Hf0.5Zr0.5O2:Y,Ge (antipolar Pbca, Y = 12.5% of cations, Ge = 6.25% of cations, compensating V_O = 3.12% of O sites), σ = 0, single SQS configuration, Hf13Zr13Y4Ge2O62 | r²SCAN+rVV10 | effective coordination number of Y 6.8 | mean bond length of Y 2.276 Å | effective coordination number of Hf 6.6 | mean bond length of Hf 2.128 Å | effective coordination number of Zr 6.3 | mean bond length of Zr 2.133 Å
Σ7 (321)[-111] symmetric tilt grain boundary in diamond-cubic Ge | r2SCAN (remark: not checked against measurements) | work of separation 1.81 J/m²
rupture of the Al–N bond of Al(OH)2(H2O)-NHAl(OH)2(H2O) (a molecular model of AlN) on attack by acetic acid in water, 3 additional explicit H₂O, etchant at 1 mol L⁻¹, path starting with binding of the new group at the metal center | ωB97M-V/C-PCM//B3LYP-D4 (remark: this method missed its lab check; the change with temperature is unreliable; the metal has fewer neighbors than in many solids, so may react far more easily than its film; the metal may hold too few waters; ωB97M-V's barriers on metals are below measured ones; forms with a further bridge, which can be much lower, were left out) | log10 of the Eyring rate per bond in s⁻¹ (80 °C, 1 mol/L of etchant) 5.6
Lu/Ta co-substituted Pca2₁ HfO2 (Lu on 3.12% of cation sites, Ta on 3.12% of cation sites), no applied stress, Hf30LuTaO64 quasirandom supercell (one configuration), homogeneous reversal via polar-spacer layer interchange | r²SCAN+rVV10 (remark: another path to the same state is lower) | volume per cation site (at the transition state) 35.25 Å³ | computed band gap (at the transition state) 4.67 eV
Ir(111)-(2×2) with 0.25 ML of O in fcc sites, Ta atom (in Cl4Ta; bonded to 4 Cl, and to O and 2 Ir of the surface) of reacted TaCl5 (split into Cl4Ta (on Ir and O) and Cl (on Ir)), surface concentration Γ = 0.98 nm⁻² | PBEsol ΔSCF on r²SCAN+rVV10 geometries (remark: not checked against measurements; other products may be lower; less sure for a transition metal in a compound) | core-level Ta 4f7/2 binding-energy shift (relative to Ta bonded to 5 Cl in gaseous TaCl5, after adding the adsorbate-free surface's work function) -3.47 eV
tantalum at the Σ7 (21-30)[0001] symmetric tilt grain boundary in hcp ruthenium, 1 solute atom per 0.61 nm² | RPBE (remark: the same calculation in r2SCAN missed its lab check) | segregation energy from a substitutional site in bulk Ru (negative if bound) (most stable site) -0.97 eV
gas-phase ion-pair formation e⁻ + triaz → (CH3)2CHNNN⁻ + iPr⁺ + e⁻, parent molecule: the neutral radical of the 1,3-diisopropyltriazenido ligand | ωB97M-V//ωB97X-D3(BJ) (remark: not checked against measurements) | thermochemical threshold energy at 0 K 7.85 eV
SiF3I(ads) → SiF3(ads) + I(ads) on Si-terminated NbSi2(10-12) | r²SCAN+rVV10//rev-vdW-DF2 (remark: not checked against measurements) | reaction energy (each species adsorbed separately) -1.37 eV
Ge-doped monoclinic (P21/c) ZrO2 with 6.25% of the cation sites substituted, the dopants filling adjacent cation planes in turn, normal to the polar phase's c axis, supercell of Zr30Ge2O64, σij = 0 for all components | r²SCAN+rVV10 | density 5.808 g/cm³ | effective polar phonon frequency 347 cm-1
SiO2 (amorphous, ordinary density, from bond switching), reaction Si-O + H2O → Si-OH + H-O of one molecule with one Si-O bond, one bond chosen as representative, 1.61 Å long, coordination 4 O at the attacked Si and 2 Si at the leaving O, angle at that O 166° | rev-vdW-DF2 on r²SCAN+rVV10 geometries (remark: not checked against measurements; the glass is a bond-switching model) | energy of the molecule beside the bond before it reacts (relative to the free gas and the empty glass) -0.34 eV
LaF3(0001), reaction La* + F* + SiCl4(g) → LaCl* + SiFCl3(g) at a top La atom (originally bonded to 9 F), A = 1.33 nm² per surface cell | RPBE//r²SCAN+rVV10 (remark: not checked against measurements) | reaction energy of the ligand's uptake -0.39 eV
isolated neutral B–Ge atom pair, most stable electronic state found, E = 0 for the dissociated atoms | scalar-relativistic ωB97M-V (remark: not checked against measurements) | interaction energy (0.35 Å apart) 928.0 eV | interaction energy (0.4 Å apart) 672.4 eV | interaction energy (0.45 Å apart) 487.8 eV | interaction energy (0.5 Å apart) 355.0 eV | interaction energy (0.6 Å apart) 195.4 eV | interaction energy (0.7 Å apart) 114.5 eV
transition state of the gas-phase ligand exchange SiHCl3 + Al(N(CH3)2)3 → SiHCl2N(CH3)2 + Al(N(CH3)2)2Cl, S = 0 pathway | ωB97X-D3(BJ) | magnitude of the imaginary frequency 77 cm-1 | total Hirshfeld charge on the first reactant's atoms 0.12 e
C (Fd-3m), vacancy of C next to a vacancy of C, charge +1, spin 1/2, about Cs symmetry, nucleus: C with 4 C at 1.54 to 1.56 Å, 2.43 Å from the atom with the most spin, mean of 2 alike, the lower in isotropic coupling's size of 2 such | DD-PBE0 on HSE06 geometries (remark: may be spin-contaminated) | isotropic ¹³C hyperfine coupling a 18.7 MHz | axial ¹³C hyperfine coupling b (A∥ = a + 2b) 2.66 MHz | net spin on the atom (in its Voronoi cell) 0.021 electrons
4H-SiC (P63mc), Sb on C's site, 4H polytype, hexagonal (h) C site, charge +1, no free-carrier scattering, 1e20 defects/cm³, averaged over directions | HSE06 (partly with r²SCAN force constants) + T-matrix and Boltzmann transport (remark: the same calculation in r2SCAN missed its lab check on dopants that give free carriers; the defect's scattering is probably a little low; from a small supercell, whose images affect the defect strongly) | lattice thermal conductivity at 300 K (free paths limited by boundaries to 20 nm) 24.5 W/(m K) | lattice thermal conductivity at 300 K (free paths limited by boundaries to 100 nm) 50.1 W/(m K) | lattice thermal conductivity at 300 K (free paths limited by boundaries to 1000 nm) 79.3 W/(m K)
substrate-free ultrathin film of anatase-type TiO2 (parent space group I41/amd, (100) orientation, 8 cation layers), (2×1) surface cell of 72 Å², 10 H2O adsorbed per side | r²SCAN+rVV10 (remark: not checked against measurements) | mean bond length in cation layer 1 (counted from the surface, mean of both faces) 1.937 Å | mean bond length in cation layer 2 (counted from the surface, mean of both faces) 1.947 Å | mean bond length in cation layer 3 (counted from the surface, mean of both faces) 1.943 Å | mean bond length in cation layer 4 (counted from the surface, mean of both faces) 1.945 Å